DFT results

| crystal | symmetry | system | method | result | observed |
|---|---|---|---|---|---|
| Na1 P1 Zn1 | P4/nmm, no. 129 | - | r2SCAN | electron density-of-states effective mass 0.50 m_e; electron effective mass in the lightest direction 0.19 m_e; largest principal value of the conduction-band effective mass tensor 4.49 m_e; energy of the next band above the CBM at the same k-point, relative to the CBM 0.48 eV; hole density-of-states effective mass 2.06 m_e; hole effective mass in the lightest direction 0.32 m_e | - |
| Pb2SnBr6 | C2/m | - | r²SCAN+rVV10 | mean sound velocity (Debye average) 1.35 km s⁻¹; maximum sound velocity over all directions 2.77 km s⁻¹; min. single-crystal sound speed (all directions) 0.76 km s⁻¹; Z_ac (polycrystalline) 14.2 MRayl; Cahill's glass limit of the phonon thermal conductivity at 300 K 0.27 W/m·K | - |
| Ag1 Al1 Sr1 | P213, no. 198 | - | r2SCAN | mean atomic volume 27.4 Å3/atom | - |
| Al1 Ge1 Po1 | R-3m, no. 166 | - | r²SCAN+rVV10 | ΔE_f -0.17 eV/atom | - |
| YSi | Pnma | - | r2SCAN | mean atomic volume 22.6 Å3/atom | - |
| K3Lu(PO4)2 (potassium lutetium double phosphate) | P-3m1, no. 164 | - | HSE06, on the structure from r²SCAN, of the electrons alone, at long wavelengths | index of refraction calculated with HSE06 1.597; HSE06 birefringence 0.019 | - |
| Ge2 Li3 Mg1 Pd2 | R-3m, no. 166 | - | r2SCAN | theoretical energy gap 0.00 eV | - |
| Ba1 Li1 P1 | P63/mmc, no. 194 | - | HSE06 | net spin moment 0.00 μ_B/atom | - |
| Cl2 O7 Pr2 Ta2 | C2/m, no. 12 | - | r2SCAN | ε_∞ 4.53; frequency of the lowest-lying optical mode 61 cm^-1; ω_max(Γ) with LO–TO splitting 902 cm^-1; largest principal refractive index 2.17; largest principal component of the Born dynamical charge on tantalum 8.03 e | - |
| SbSBr (antimony sulfobromide) | Pnma, no. 62 | - | an independent-particle absorption spectrum (r²SCAN+rVV10, shifted to HSE06's gap) | electronic contribution to the relative permittivity at the independent-particle level 8.05; polarization anisotropy of the absorption onset 0.23 eV; theoretical energy of the absorption threshold above the fundamental gap 0.24 eV | - |
| Hf2 Re1 | I4/mmm, no. 139 | - | PBEsol | volumetric mass density 16.15 g/cc; electronic density of states at the Fermi level N(E_F) 1.20 per eV per atom | - |
| pyrochlore neodymium zirconate | - | temperature: 300 | Boltzmann equation in r²SCAN | average κ_L (r2SCAN, 300 K) 1.62 W/m·K; minimum over directions of the lattice thermal conductivity κ_l at 300 K from r2SCAN Boltzmann transport 1.62 W/m·K; lattice thermal conductivity anisotropy ratio κ_max/κ_min at 300 K (BTE, r2SCAN) 1.00; average frequency-normalised phonon broadening at 300 K at the r2SCAN level 7.5 %; relative coherence contribution to the lattice thermal conductivity at 300 K (BTE, r2SCAN) 36 % | thermal conductivity = 1.6 W/(m K) |
| In1 Ni3 Pb1 S2 | R-3m, no. 166 | - | PBEsol | square-wire resistivity ρ (w = 8 nm, T = 300 K) 44.9 μΩ·cm | - |
| Al1 Li1 O6 Si2 | C2/c, no. 15 | - | r2SCAN | volumetric mass density 3.18 g/cc; energy relative to competing phases 6 meV atom⁻¹; cohesive energy E_c 6.17 eV/atom | density = 3.2 g/cm³ (α-spodumene) |
| La1 O2 Rb1 | R-3m, no. 166 | temperature: 300 | r2SCAN | κ_L along the highest-κ direction at 300 K (r2SCAN, BTE) 5.46 W/m·K; minimum over directions of the r2SCAN lattice thermal conductivity (LTC) at 300 K 2.37 W/m·K; ratio of the largest to the smallest principal lattice thermal conductivity at 300 K calculated with r2SCAN 2.3; direction-averaged phonon thermal conductivity of the isotopically pure crystal at 300 K from the Boltzmann transport equation with r2SCAN 4.44 W/m·K; average frequency-normalised phonon broadening at 300 K at the r2SCAN level 3.2 %; four-phonon scattering fraction for heat-carrying modes at 300 K from the Boltzmann transport equation with r2SCAN 14 % | - |
| I1 Lu1 O3 Zr1 | C2/m, no. 12 | - | optB86b-vdW | ΔE_f -3.13 eV/atom | - |